Calculated properties

Compound & Symmetry & Case & Method & Volume [Å³/atom] \\
\hline
Ba4O12SnZr3 & P4/mmm, tetragonal & -2% biaxial strain in the (001) plane & DFT-r2SCAN & 14 \\